Within MS1, Au$_2$CuTa [P4/mmm] (remark: doubtful: it includes the strain energy of another functional's geometry) is found to have a formation energy of -0.13 eV per atom. Mo$_2$NbV [Fm$\bar{3}$m] was studied in r2SCAN+SOC (remark: doubtful: it includes the strain energy of another functional's geometry), where its formation energy equals -0.10 eV per atom. Ba2Y4Se5S [C2/m] was studied in PBEsol, where its formation energy equals -1.96 eV per atom. Within SOGGA, La3GeS2 [P-3m1] (remark: doubtful: it includes the strain energy of another functional's geometry) is found to have a formation energy of -1.69 eV per atom. AuPd$_4$Sc$_5$ [P4/mmm] was studied in r2SCAN, where its formation energy equals -0.91 eV per atom. Co$_2$Ni$_3$Pt$_4$ [C2/m] was studied in BEEF-vdW (remark: doubtful: it includes the strain energy of another functional's geometry), where its formation energy equals -0.04 eV per atom. Within OFR2, ZrW4Mo5 [P4/mmm] (remark: doubtful: it includes the strain energy of another functional's geometry) is found to have a formation energy of -0.02 eV per atom. Within r2SCAN, Cu4In2Al2S6TeSe [P1] is found to have a formation energy of -0.72 eV per atom. Cd$_6$S$_4$Se$_3$Sn$_2$Te [Fmm2] was studied in r2SCAN, where its formation energy equals -0.56 eV per atom. Au$_2$Ge$_2$Rh$_2$SSe$_7$ [Cm] was studied in MACE-MPA-0 (machine-learned potential), where its formation energy equals -0.27 eV per atom. Within optB88-vdW, NbS$_8$Sn$_3$ [C2/m] is found to have a formation energy of -0.63 eV per atom. Within r2SCAN+SOC, C$_2$HfN$_2$Nb$_3$ [Cm] (remark: doubtful: it includes the strain energy of another functional's geometry) is found to have a formation energy of -1.07 eV per atom.